compound & symmetry & case & method & ionization potential [eV] \\
\hline
KCaClBr2 & Cmcm & (110) surface, 12.1 Å film & HSE06 & 7.28 \\